Within DFT-LDA, the (11-20) surface of K6O2Se (P-31m, no. 162) (film 10.3 angstroms in thickness) (remark: doubtful: it includes the strain energy of another functional's geometry) is found to have a surface energy σ of 0.37 J/m².
A neutral Li interstitial in Li2MgCdBi2 (P-4m2) (24-atom cell, from the pure elements) was studied in mBEEF (remark: doubtful: it includes the strain energy of another functional's geometry), where its formation energy equals -0.15 eV.
Sc3InAl2N6 (Cm, no. 8) was studied in r2SCAN meta-GGA, where its unit-cell edge length a equals 13.84 angstrom, its unit-cell edge length b equals 3.102 angstrom and its c-axis length equals 6.162 angstrom.
The (100) surface of Tl2HgSnTe4 (I-42m, no. 121) (film 8.4 angstroms in thickness) was studied in WC (remark: doubtful: it includes the strain energy of another functional's geometry), where its surface energy σ equals 0.18 J/m².
A Mo-for-Ag substitution in AgAlO2 (silver aluminium oxide) (P6_3/mmc, no. 194) (1 out of 8) was studied in mTASK, where its cell spin magnetic moment equals 5 μ_B and its maximum site-projected spin moment equals 3.619 μ_B.
Within GGA-PBEsol, AgSbSe3 (C2/m) is found to have a near-Fermi-level density of states (DOS, window half-width ≈ 0.2 eV) of 0.519 states/eV per atom, a Voigt–Reuss–Hill shear modulus of 9.96 GPa, a Young's modulus (Voigt–Reuss–Hill average) of 27.34 GPa, a polycrystalline Poisson's ratio ν (Hill average) of 0.373, a longitudinal acoustic velocity (polycrystalline average) of 2.892 km s⁻¹ and a transverse elastic wave velocity in the polycrystal of 1.303 km s⁻¹.
Within GGA-PBEsol, the (001) surface of CuIn4 (P4/nbm, no. 125) (film 11.5 angstroms in thickness) is found to have an average nearest-neighbour interatomic distance of 2.725 angstrom, a geometric slab thickness excluding atomic radii of 8.595 angstrom and a shortest interatomic distance of 2.723 angstrom.
Within TASK, the (0001) surface of Nb4W3 (R-3m, no. 166) (film 19.4 angstroms in thickness) (remark: doubtful) is found to have a near-Fermi-level density of states (DOS, window half-width ≈ 0.2 eV) of 0.643 states/eV per atom.